First-principles data

According to DFT (PBEsol), Al$_{12}$Pt$_3$Co [P4/mmm, No. 123] has a mean atomic volume of 14.4 A^3/atom.